First-principles data

- CaY2Al9 [R-3m], W substituting for Ca, 1 in 4: r²SCAN (remark: doubtful) ΔE_sub 2.71 eV
- A15 Cr3Si, Na replacing Cr, 1 in 24: r²SCAN-L (remark: doubtful: it includes the strain energy of another functional's geometry) ΔE_sub 4.18 eV
- trigonal intermetallic YNiIn [P31m, #157], Hf replacing Y, 1 in 9: HSE ΔE_sub 0.50 eV
- cubic intermetallic Ti2Ni [Fd-3m, #227], Sn replacing Ni, 1 in 8: r²SCAN ΔE_sub 0.41 eV
- tetragonal intermetallic Ga5AlSn [P4/mmm, #123], In replacing Sn, 1 in 4: GGA-PBEsol ΔE_sub 0.03 eV
- trigonal GeBiTe3 [P-31m, #162], Se replacing Te, 1 in 18: r²SCAN+D3(BJ) ΔE_sub -0.28 eV
- LaPt3Al2 [P6/mmm], Pb substituting for Al, 1 in 12: r²SCAN+SOC (remark: doubtful: it includes the strain energy of another functional's geometry) ΔE_sub 2.70 eV
- monoclinic HfPt2NiSi4 (hafnium platinum nickel silicide) [Pm, #6], Al replacing Si (next to 2 Ni), 1 in 16: optB88-vdW (remark: doubtful: it includes the strain energy of another functional's geometry) ΔE_sub -0.52 eV
- cubic SrTiO3 [Pm-3m], Lu substituting for Ti, 1 in 8: TPSS (remark: doubtful: it includes the strain energy of another functional's geometry) ΔE_sub 2.38 eV
- tetragonal La2Ni3MnGe4 (lanthanum nickel manganese germanide) [P-4m2, #115], As replacing Ge (site 1 of 3), 1 in 16: r²SCAN ΔE_sub -0.43 eV
- rhombohedral Cd3Hg2SeTe4 [R3m, #160], As replacing Te (next to 1 Cd and 3 Hg), 1 in 16: BEEF-vdW ΔE_sub 1.00 eV
- monoclinic MgCd3Hg4Te8 (magnesium cadmium mercury telluride) [Pm, #6], Bi replacing Hg (site 1 of 4), 1 in 8: HSE (remark: doubtful) ΔE_sub 1.66 eV
- stannite-type Cu2ZnSnSe4, W replacing Sn, 1 in 4: r²SCAN+D3(BJ)-ATM (remark: doubtful: it includes the strain energy of another functional's geometry) ΔE_sub 1.79 eV
- monoclinic PtAgO2 (platinum silver oxide) [P2/m, #10], Cd replacing Ag (site 2 of 2), 1 in 6: GGA-PBEsol (remark: doubtful: it relaxed to a cell whose proportions differ from the given one's by over 8%) ΔE_sub -0.62 eV
- CdIn2O4 [I41/amd], Mo substituting for Cd, 1 in 4: HSE (remark: doubtful: it includes the strain energy of another functional's geometry) ΔE_sub 2.36 eV
- NaCl-type CdSe, Sb replacing Cd, 1 in 16: HSE (remark: doubtful: it includes the strain energy of another functional's geometry) ΔE_sub 0.79 eV
- monoclinic intermetallic Cr3Ga4 [C2/m, #12], vanadium replacing Cr (next to 5 Cr and 7 Ga), 1 in 18: GGA-PBEsol ΔE_sub -0.51 eV
- hexagonal intermetallic Mg3Rh2PdIn3 [P-62m, #189], Ag replacing Rh, 1 in 6: r²SCAN+rVV10 ΔE_sub 0.89 eV
- hexagonal PbZnSe2 (lead zinc selenide) [P63mc, #186], Bi replacing Pb, 1 in 8: LAK (remark: doubtful: it includes the strain energy of another functional's geometry) ΔE_sub 1.58 eV
- 1T-TiS2, Bi replacing S, 1 in 18: r²SCAN+D3(BJ) ΔE_sub 2.44 eV
- orthorhombic K3Ag2F7 (potassium silver fluoride) [Ccce, #68], Zn replacing Ag, 1 in 4: GGA-PBEsol ΔE_sub -3.42 eV
- tetragonal ZrSiO4 [I41/amd, #141], B replacing Si, 1 in 8: r²SCAN ΔE_sub 4.23 eV
- cubic Y2V2O7 (yttrium vanadium oxide) [Fd-3m, #227], Pd replacing vanadium, 1 in 8: r²SCAN ΔE_sub 5.87 eV
- monoclinic Sc2AlSi2 (scandium aluminum silicide) [C2/m, #12], Ga replacing Si, 1 in 12: GGA-PBEsol ΔE_sub 0.58 eV
- tetragonal intermetallic MgLaY [I4mm, #107], In replacing Mg, 1 in 9: HSE ΔE_sub -0.94 eV
- orthorhombic intermetallic La2Pd3ZnSn4 [C222, #21], Ag replacing Pd (5-fold site), 1 in 9: PET-OMAD-S (machine-learned potential) ΔE_sub 1.07 eV
- tetragonal EuBi2O4Br [P4/mmm, #123], Y replacing Eu, 1 in 4: GGA-PBEsol ΔE_sub -1.63 eV
- trigonal Ba2NH [P-3m1, #164], As replacing N, 1 in 9: SevenNet-l3i5 (machine-learned potential) ΔE_sub -0.65 eV
- orthorhombic In4GaAlSb6 (indium gallium aluminum antimonide) [Pmm2, #25], Cd replacing In (site 2 of 4), 1 in 8: SevenNet-0 (machine-learned potential) ΔE_sub 0.04 eV
- ZnAl2O4 spinel, Be replacing Zn, 1 in 8: GGA-PBEsol ΔE_sub -1.79 eV
- trigonal intermetallic CuAl5 [P-3m1, #164], Au replacing Cu, 1 in 4: GGA-PBEsol ΔE_sub -0.46 eV
- rhombohedral Ga3AlN3P [R3m, #160], As replacing N, 1 in 12: MACE-MPA-0 (machine-learned potential) ΔE_sub 1.07 eV